formula  space group  theory  Sommerfeld coefficient [mJ/(mol K²)]
YRuB2  Pnma  PBEsol with the coupling to phonons  13.49
skutterudite-type NiP$_3$  -  PBEsol with the coupling to phonons  5.87
In$_7$Y  Fm$\bar{3}$m, #225  PBEsol with the coupling to phonons  14.48
Sc$_2$BiO$_2$  I4/mmm, #139  PBEsol with the coupling to phonons  2.05
MgZn2-type Ru$_2$Sc  -  PBEsol with the coupling to phonons  13.83
AsTe$_2$Se$_6$  C2/m, #12  PBEsol with the coupling to phonons  15.74
FeB-type TiSi  -  PBEsol with the coupling to phonons  1.29
CrB-type SrSi  -  PBEsol with the coupling to phonons  2.08
C54 TiGe$_2$  -  PBEsol with the coupling to phonons  3.10
Hf$_3$CSb  Cmcm, #63  PBEsol with the coupling to phonons  6.18
Cd$_5$Ag  Cm, #8  PBEsol with the coupling to phonons  3.79
Ni3In2S2  R-3m  PBEsol with the coupling to phonons  10.54
Hg$_2$Th$_3$C  Pmmn, #59  PBEsol with the coupling to phonons  12.21
Ti2CN  R-3m  PBEsol with the coupling to phonons  4.43
SnHfSc  P6$_3$/mmc, #194  PBEsol with the coupling to phonons  15.96
ThNbC2  R-3m  PBEsol with the coupling to phonons  5.99